[PBEsol on HSE06 geometries] alpha-quartz SiO2, complex formed by a H interstitial defect and substitutional Ge on the Si site (H_i–Ge_Si), charge 0, spin 1/2, about C1 symmetry, nucleus: O with 2 Si at 1.61 to 1.62 Å, 3.25 Å from the atom with the most spin (remark: this charge is never the stable one): ¹⁷O A_iso = -6.83 MHz, ¹⁷O anisotropic hfi parameter (A∥ − a)/2 = -1.33 MHz, ¹⁷O quadrupole coupling constant = -5.11 MHz, Voronoi atomic spin population ρ = 0.017 electrons
[DD-PBE0 on HSE06 geometries] alpha-Al2O3, complex formed by an O vacancy and substitutional Cl on the O site (V_O–Cl_O), charge 0, spin 1/2, about C1 symmetry, nucleus: O with 3 Al at 1.78 to 1.86 Å, 2.56 Å from the atom with the most spin: ¹⁷O A_iso = -73.8 MHz, ¹⁷O anisotropic hfi parameter (A∥ − a)/2 = -7.62 MHz, ¹⁷O quadrupole coupling constant = 3.37 MHz, Voronoi atomic spin population ρ = 0.056 electrons
[r2SCAN on HSE06 geometries] monoclinic HfO2, complex formed by a H interstitial defect and substitutional N on the O site (H_i–N_O), charge +1, spin 1/2, on the O site with 3 Hf at a mean 2.08 Å, about C1 symmetry, nucleus: O with 4 Hf at 2.16 to 2.30 Å and 1 H at 2.38 Å, 2.87 Å from the atom with the most spin (remark: this charge is never the stable one; in a test radical the isotropic part was over 25% off the all-electron value): ¹⁷O A_iso = -5.41 MHz, ¹⁷O anisotropic hfi parameter (A∥ − a)/2 = -4.08 MHz
[DD-PBE0 on HSE06 geometries] InGaZnO4 [P2/m], substitutional Ir on the Ga site (Ir_Ga), Ga and Zn ordered in rows, charge +3, spin 1/2, about Cs symmetry, nucleus: O with 1 Ir at 1.79 Å, 1 Ga at 2.10 Å and 1 Zn at 2.22 Å, 1.79 Å from the atom with the most spin, mean of 2 alike: ¹⁷O A_iso = -14.2 MHz, ¹⁷O anisotropic hfi parameter (A∥ − a)/2 = -27.0 MHz, ¹⁷O quadrupole coupling constant = 7.65 MHz, Voronoi atomic spin population ρ = 0.145 electrons
[r2SCAN on HSE06 geometries] monoclinic ZrO2, substitutional Ti on the Zr site (Ti_Zr), charge -2, spin 1, about C1 symmetry, nucleus: O with 3 Zr at 2.11 to 2.19 Å and 1 Ti at 2.31 Å, 2.31 Å from the atom with the most spin (remark: in a test radical the isotropic part was over 25% off the all-electron value): ¹⁷O A_iso = 0.14 MHz, ¹⁷O anisotropic hfi parameter (A∥ − a)/2 = 0.53 MHz